First-principles data

According to DFT (r2SCAN), PtNiTa2Si2 (P-4m2) (remark: doubtful: the cell and its end members may not have kept one structure) has a mixing energy relative to TaPtSi and TaNiSi in the F-43m structure of -15.27 meV/atom.